| Formula | Symmetry | System | Theory | Calculated band-gap energy [eV] | lab value |
|---|---|---|---|---|---|
| HfGeO4 | P2/c | (001) surface, 4.9 Å film | HSEsol | 4.3 | - |
| wurtzite InSb (11-20) | P63mc | 9.4 Å film | DFT (LDA) | 0.9 | bulk InSb (cubic, F-43m): band gap 0.18 eV (300 K) |
| rock-salt LaTe (001) | Fm-3m | 19.5 Å film | DFT (LDA) | 0.0 | bulk LaTe (NaCl type, Fm-3m): band gap 0 eV (a metal, no gap) |
| RhPtPb4 (110) | Cmme | 10.1 Å film | DFT-PBEsol | 0.0 | - |
| Cs2AgGaF6 (110) | Fm-3m | 6.4 Å film | PBE+D3 | 2.8 | - |
| zinc-blende BN (110) | - | 6.4 Å film | RPBE | 2.3 | bulk BN (cubic, F-43m): band gap 6.1 eV (single crystal, indirect, absorption onset, reflectance and transmittance) |
| ZrSn3Se8 | P-3m1 | atomically thin sheet, 2 layers | DFT (LDA) | 0.2 | - |
| Ta2CN (11-20) | P3m1 | 6.5 Å film | DFT-PBEsol | 0.0 | - |
| HfSiO4 | I41/amd | (110) surface, 4.6 Å film | HSE06@PBE | 5.8 | bulk HfSiO4 (amorphous): band gap 6.0 eV |
| In6As4SbP | Cm | - | DFT-PBE | 0.0 | - |
| monoclinic Ga2O3 (100) | - | 17.9 Å film | HSE06@PBE | 4.0 | bulk Ga2O3 (β, C2/m): optical gap 4.7 eV (single crystal, (100) face, UV transmission) |
| InAlPAs | R3m | (11-20) surface, 8.1 Å film | hybrid DFT (HSE06) | 1.9 | - |